Be1 S4 Zn3 in R3m, No. 160 | a photodiode's simulation (drift-diffusion, with HSE06's gap and AMSET on r²SCAN's bands) (remark: for evenly absorbed light, since the calculation absorbs none) | photodiode cut-off frequency 3.22 GHz | saturation photocurrent density 460.4 A/cm²